According to rev-vdW-DF2//r²SCAN+rVV10, CH4 adsorbed on amorphous SiO2 with 4.1 F per nm² (coverage 0.69 per nm², intact) (remark: not checked against measurements; one small patch, and a learned potential made the glass; the surface is metastable, as it has a lower form) has an adsorption energy, defined as E(adsorbate/surface) − E(surface) − E(free adsorbate) of -0.19 eV.
At the r²SCAN+rVV10 level, (Ga, Nb) co-doped monoclinic ZrO2 (P21/c) with 3.12% Ga and 3.12% Nb on the cation sites (zero stress, one Zr30GaNbO64 special quasirandom structure (SQS)) (remark: not checked against measurements) shows a relative energy with respect to the ferroelectric Pca2_1 phase of -34.0 meV per formula unit.
According to HSE06-D3(BJ)//r²SCAN+rVV10, the reaction Hf* + F* + HCOOH(g) → Hf(HCOO)* + HF(g) at a top Hf atom (originally bonded to 5 F and 1 O) on amorphous HfO2 (6.7 F nm⁻²) (lateral cell area of 1.19 nm²) (remark: not checked against measurements; one patch of a glass that a learned potential made; the surface is metastable, as it has a lower form) has a ligand-uptake reaction energy of -0.22 eV.
At the harmonic transition-state theory on rev-vdW-DF2 level, the reaction Ru(tmm)* → Ru* + tmm* on Ru(10-11) (tmm: trimethylenemethane) (remark: this method missed its lab check on barriers; an earlier saddle may be higher) shows a log10 of the forward rate constant in s⁻¹ at 200 °C of 9.9, a log10 of the forward rate constant in s⁻¹ at 300 °C of 10.4, a log10 of the forward rate constant in s⁻¹ at 400 °C of 10.8 and a log10 of the reverse rate coefficient in s⁻¹ per surface site at 300 °C, for unit coverages of the reacting species of 9.3.
At the B2GP-PLYP-D3(BJ)//ωB97X-D3(BJ) level, gaseous GaMe2(iPr) (name: isopropyldimethylgallium) (remark: not checked against measurements; the ion is at best metastable) shows an electron affinity E(optimized neutral) − E(optimized anion) of -0.06 eV and an E(neutral) − E(anion) at the anion's equilibrium geometry of 0.68 eV.
At the HSE06 level, interstitial H near the interface of amorphous Al2O3 on amorphous InGa3Zn2O8 (0.6 Å into the amorphous InGa3Zn2O8 from interface 1, bonded to 1 O at charge +1, bonded to 1 Zn at charge -1) (remark: one site in one model; its depth differs with its charge) shows a M_tot (spin) for charge state +1 of 0.00 μ_B, a minimum bond length at the H atom (H–O bond), charge state +1 of 0.978 angstrom and a Q(H) from IAO analysis, charge state +1 of 0.38 e.
According to HSE06, Sc/V co-substituted Pca2₁ ZrO2 (Sc on 6.25% of cation sites, V on 6.25% of cation sites) (zero stress, one Zr28Sc2V2O64 special quasirandom structure (SQS)) (remark: the polar phase is strongly distorted) has a one third of the trace of the static dielectric tensor at fixed strain of 31.3, an εaa(0) at fixed strain, a being the long axis of 22.2, an ε22(0), electronic plus ionic, at fixed strain of 34.5 and a static dielectric constant along the polar c axis at fixed strain of 37.3.
At the HSE06 ΔSCF on r²SCAN+rVV10 geometries level, an O atom (bonded to Ru, and to Si of the surface; one of 2 alike) of intact adsorbed RuO4 on hydrogen-passivated Si(111) surface with one H per outermost Si atom (adsorption density 0.87 nm⁻²) (remark: its lab check passed, but had no case like this; at best metastable, as a reacted form is lower; a bond of the surface opens; less sure, as electrons probably drifted into a level that the hole pulls down) shows a binding energy Eb of the oxygen 1s level with respect to the vacuum level of the surface without adsorbates (calibrated to one measured line) of 535.71 eV.
At the ωB97X-D3(BJ) level, the gas-phase ligand-exchange reaction RhCl(PF3)2 + Zn(C2H5)2 → Rh(C2H5)(PF3)2 + Zn(C2H5)Cl shows a ΔS of reaction at 1 bar and 298 K of -18.6 J/(mol K) and a ΔZPE_rxn of -0.8 kJ mol⁻¹.
At the r2SCAN level, Ga2 O3 (#12) (isostructural with β-Ga2O3, a > c > b, 104° between a and c, [101] tensile strain under uniaxial stress conditions) shows a lowest phonon frequency at 10.9% tensile strain (small-supercell wavevectors, translational modes excluded, negative if imaginary) of 2.24 THz.
According to harmonic transition-state theory on r²SCAN+rVV10//rev-vdW-DF2, the transfer of one N(CH3)2 ligand from adsorbed Al(N(CH3)2)2Br to the Al/Sc-terminated Al3Sc(111) surface to leave adsorbed Al(N(CH3)2)Br (remark: the same calculation in rev-vdW-DF2 missed its lab check on barriers) has a log10 of the forward rate constant in s⁻¹ at 200 °C of 6.5, a log10 of the forward rate constant in s⁻¹ at 300 °C of 7.7, a log10 of the forward rate constant in s⁻¹ at 400 °C of 8.5, a log10 of the reverse rate coefficient in s⁻¹ per surface site at 300 °C, for unit coverages of the reacting species of 7.5 and a log10 γ at 300 °C, γ = reaction probability per gas-surface collision of 0.0.
According to r2SCAN, In (#139) (body-centred tetragonal structure, in tension along [001], other stresses relaxed) (remark: in r2SCAN the structure is unstable, or nearly so, even before it's strained) has a separation of the neighboring indium atoms pulled apart most under tensile loading to 12.5% strain of 3.584 angstrom, a separation of the neighboring indium atoms pulled apart most under tensile loading to 15% strain of 3.626 angstrom, a separation of the neighboring indium atoms pulled apart most under tensile loading to 17.5% strain of 3.671 angstrom, a separation of the neighboring indium atoms pulled apart most under tensile loading to 20% strain of 3.716 angstrom, a separation of the neighboring indium atoms pulled apart most under tensile loading to 22.5% strain of 3.764 angstrom and a separation of the neighboring indium atoms pulled apart most under tensile loading to 25% strain of 3.813 angstrom.
At the PBE0-D3(BJ)/SMD//B3LYP-D4 level, HF-assisted hydrolysis of the Si–N bond in the silicon nitride cluster model Si(OH)3-N(SiH3)2 in aqueous solution (3 extra explicit H2O, [etchant] = 1 M, associative pathway) (remark: this method missed its lab check) shows a free energy of the pre-reaction complex with respect to the isolated reactants at 25 °C of 16.4 kJ mol⁻¹, a Gibbs free energy of the first transition state (Si-O bond formation) relative to the separated reactants at 25 °C of 84.8 kJ mol⁻¹, a ΔG(INT) vs. separated reactants (adduct, 25 °C) of 61.4 kJ mol⁻¹ and a ΔG(separated reactants → product complex) at 25 °C of -3.8 kJ mol⁻¹.
At the transition-state theory on optB88-vdW//r²SCAN+rVV10 level, H2 adsorbed on a full inhibitor layer of acetic acid (bound by AcOH + OH* → C2H3O2* + H2O; 4.1 per nm²) on OH-terminated amorphous TiO2 (4.1 OH nm⁻²) (in-plane cell area 1.46 nm², pressure of the gas 10 Pa) (remark: r2SCAN+rVV10 missed its lab check on layers' densities and losses; one patch of a glass that a learned potential made) shows a log10 θeq of the intact molecule at 250 °C, neglecting reactions of -7.6.
According to LDA, Be-doped rock-salt MgO (8 Be replacing Mg in 16 formula units) (most favorable arrangement found, cell and ions relaxed, space group P1, referred to pseudo-cubic axes a ≤ b ≤ c) (remark: not checked against measurements; the rock-salt cell is probably only metastable; the rock-salt cell is far from its ideal form; includes local shifts around the defects) has an average Mg polar off-centering along a of 0.033 angstrom, a polar displacement parallel to b averaged over magnesium sites of 0.078 angstrom, a mean polar displacement Δ_Mg along c of 0.173 angstrom and an ionic polarization P_ion (nominal charges) of 37.1 μC/cm².
At the LAK on r²SCAN geometries level, an O atom (bonded to 2 Ga and 1 Zn; 3.60 Å from the defect) at interstitial H (charge +1; as a hydroxyl; nearest metals In at 2.5 Å, Zn at 2.5 Å, Zn at 2.7 Å, Zn at 2.7 Å and In at 2.7 Å) in amorphous phase of InGaZnO4 (270 K/ps quench) (remark: such values missed their lab check; a learned potential made the glass; the sign means little, as η is near 1) shows a ¹⁷O quadrupole coupling constant (C_Q) of 3.91 MHz.
According to HSE06, the Re_{Ga} defect in wurtzite GaN (remark: a further charge may be stable) has a lowest value of q among the stable charge states of 0.00 e.
According to rev-vdW-DF2, adsorbed CH2CH on Si-terminated Mo3Si(110) has an adsorbate net charge from Bader charge analysis of -0.88 e, an adsorbate-induced work function change, one adsorbate per 1.35 nm² of -0.14 eV and an ω_max of the adsorbate (harmonic) of 3102 cm^-1.
According to PBEsol, a single W adatom on Mo(110) with 0.25 ML Al substituted into the top layer (remark: the same calculation in r2SCAN+rVV10 missed its lab check on metal adatoms; the added element's arrangement is assumed) has an E_ads (vs. isolated atom, negative = bound) of -7.112 eV.
According to r²SCAN with HSE06 band edges + a polaron self-interaction correction, the Zn_{Ti} defect in cubic SrTiO3 (at the chemical-potential limit giving the lowest formation energy, Δμ(Zn) = -2.18 eV, Δμ(Ti) = -8.87 eV (elemental references)) (remark: not checked against measurements) has a ΔEf(q = -1) with the Fermi energy at the VBM of 3.27 eV.
According to r²SCAN+rVV10, GeCl2 on the hydroxylated (0001) face of alpha-phase Al2O3 bearing 15.3 bridging OH nm⁻² (coverage 0.73 × 10¹⁴ cm⁻², molecular state) has a Q_Bader(adsorbate), net of -0.08 e and an adsorption-induced vacuum level shift of 1.14 eV.
According to ωB97M-V/SMD//B3LYP-D4 with 12 explicit outer waters and a learned potential's vibrations, the aqueous conversion of [Ce(SO4)2(H2O)5] (capped square antiprismatic, singlet, ligand bound by 4 sulfuryl O) to [Ce(SO4)2(H2O)6] (capped square antiprismatic, singlet, ligand bound by 3 sulfuryl O) (balanced by liquid water; ligand, in any protonation state: sulfate) (remark: not checked against measurements; unsure by about 10 kJ/mol) has a ΔG° at 25 °C of 24.0 kJ mol⁻¹.
At the r²SCAN+rVV10 level, the etch step (*N)2(*NH)Hf(NH2) + HF(g) + H2O(g) → (*N)2(*NH)HfF + H2O(g) + NH3(g) (HF replacing NH2, with H2O as the proton's relay; Hf in place of the reacting Si atom; the site also has a dative bond to *NH) on (0001) surface of β-Si3N4 terminated by NH2 (6.0 nm⁻²) and NH (6.0 nm⁻²) (periodic slab with a lateral area of 1.50 nm²) (remark: this method missed its lab check on barriers; a barrierless path may exist; a higher saddle may lie on the way; the saddle covers only a later part of the step; the saddle may be that of another motion) shows an activation energy relative to the start of the reaction path of 0.36 eV, a transition state energy ETS referenced to the free reactants of -2.21 eV and a max(E_later − E_earlier) over all pairs of states on the reaction pathway, desorption included of 1.19 eV.
According to B3LYP-D4/C-PCM with no outer waters, aqueous [CdCl3(OH)]²⁻ (tetrahedral, singlet) has an O–H bond length of the H with the most positive partial charge of 0.969 angstrom, a vibrational ZPE of 35.1 kJ mol⁻¹ and a CN of Cd of 4.